Calculated properties

Al4 As2 O9 in Pbam, No. 55, 300 K by DFT (r2SCAN) => lattice thermal conductivity 17 W m-1 K-1, phonon thermal conductivity of the isotopically pure crystal 17 W m-1 K-1, lattice thermal conductivity at a grain size of 100 nm 8.6 W m-1 K-1, lattice contribution to the thermal diffusivity 6.9 mm²/s, heat capacity at constant volume (C_v) 2.49 MJ/(m³ K), heat-capacity-weighted anharmonic phonon linewidth as a percentage of frequency 0.80
TbInO3 in P63cm by DFT (r2SCAN) => powder SHG coefficient 0.75 pm/V, maximum second-order NLO coefficient d for co-polarized fundamental and SH waves 0.83 pm/V, Miller coefficient 0.025 pm/V
RbAsF6 in R-3, holes by r2SCAN + spin-orbit coupling (remark: The holes are so heavy that they may hop rather than move in bands, which the calculation assumes) => thermopower at 300 K for a doping level of 1e+18 cm⁻³ 850 uV/K, thermopower at 300 K for a doping level of 1e+19 cm⁻³ 652 uV/K, thermopower at 300 K for a doping level of 1e+20 cm⁻³ 454 uV/K, thermopower at 300 K for a doping level of 1e+21 cm⁻³ 256 uV/K
Cs2 Gd6 N2 Te7 in C2/m, No. 12 by r2SCAN+rVV10 and PBEsol => low-frequency dielectric constant 17
YLF (LiYF4) in I4_1/a, No. 88, positive charge carriers (holes) by r2SCAN + spin-orbit coupling (remark: The holes are so heavy that they may hop rather than move in bands, which the calculation assumes) => thermopower at 300 K for a doping level of 1e+18 cm⁻³ 867 uV/K, thermopower at 300 K for a doping level of 1e+19 cm⁻³ 669 uV/K, thermopower at 300 K for a doping level of 1e+20 cm⁻³ 470 uV/K, thermopower at 300 K for a doping level of 1e+21 cm⁻³ 273 uV/K
Cs2PbO3 in Cmcm by DFT (r2SCAN) => P_s 0.0 μC/cm²
delafossite silver aluminate in R-3m, No. 166, free carriers (electrons) by PBEsol on HSE06 bands => 300 K charge-carrier drift mobility parallel to the a-axis 82 cm2/V·s, μ_drift (∥ c, 300 K) 240 cm2/V·s
As2 Ba2 Mn2 O1 in C2/m, No. 12, 600 K by DFT (r2SCAN) => percentage ratio of third-order to harmonic forces under classical thermal sampling 28, four-phonon share of heat-carrying phonon scattering in per cent 20, percentage of κ_lat carried by phonon coherences 9
double perovskite Ca2ScTaO6, free carriers (electrons) by HSE06 + spin-orbit coupling => thermopower at 900 K for a doping level of 1e+18 cm⁻³ -731 uV/K, thermopower at 900 K for a doping level of 1e+19 cm⁻³ -534 uV/K, thermopower at 900 K for a doping level of 1e+20 cm⁻³ -342 uV/K, thermopower at 900 K for a doping level of 1e+21 cm⁻³ -175 uV/K
K1 Li6 O6 Ta1 in R-3m, No. 166, 300 K by DFT (r2SCAN) => phonon frequency below which 50% of the heat is carried 72 cm⁻¹, phonon frequency below which 90% of the heat is carried 300 cm⁻¹
Cd1 O1 S1 Sr1 in P6_3mc, No. 186 by DFT (r2SCAN) => strontium phonon band centre 128 cm⁻¹, cadmium phonon band centre 108 cm⁻¹, oxygen phonon band centre 353 cm⁻¹, sulfur phonon band centre 224 cm⁻¹
Ba5 F1 Sb3 in I4/mcm, No. 140 by r2SCAN+rVV10 and r2SCAN => main Raman peak position 143 cm⁻¹, area percentage of the strongest Raman peak 31, Raman efficiency (strongest line) 6300 ×10⁻⁹ per cm per sr, spectrally integrated Raman efficiency (all bands) 20000 ×10⁻⁹ per cm per sr, ⟨ε_∞⟩ 8.88
In2 S3 Se1 Y2 in P3m1, No. 156 by r2SCAN+rVV10 and r2SCAN => position of the strongest infrared absorption band 194 cm⁻¹, I_IR of the strongest band 1444 km/mol, ΣI_IR 4287 km/mol, max. polar LO freq. 305 cm⁻¹
TlCuHfSe3 in Cmcm by DFT (r2SCAN) => average ħω_LO 18 meV
Al1 Ga1 In1 Sb3 in Imm2, No. 44 by r2SCAN + spin-orbit coupling (remark: The undoped crystal's own electrons and holes change the coefficient by 10 μV/K or more up to 10¹⁸ per cm³ at 600 K and up to 10¹⁹ at 900 K, and the second set's often at heavier doping and lower temperature too. Those values, of which some even have their sign reversed, hang on the gap, and on giving electrons and holes the same relaxation time. r2SCAN usually makes a gap too narrow. HSE06 gives these bands a gap of 0.72 eV) => number density of carriers of each sign without doping at 300 K 2e+14 cm^-3, number density of carriers of each sign without doping at 600 K 7.5e+16 cm^-3, number density of carriers of each sign without doping at 900 K 1e+18 cm^-3
Ag1 In1 Mg2 S4 in I-42m, No. 121 by DFT (r2SCAN) => peak electromechanical coupling k² of the shear thickness mode 4.4 %, max. e31,f (clamped film) 0.31 C m⁻², maximum energy harvesting figure of merit 1.5 GPa